Simulation summary

interstitial H in amorphous InGaZnO4 (cooled at 3 K/ps) (mean over sites) was studied in r2SCAN (remark: a learned potential made the glass; not checked against measurements; in r2SCAN it would probably ionise first at some sites), where its lowest barrier for a single H hop between metal atoms, charge state -1 equals 0.68 eV.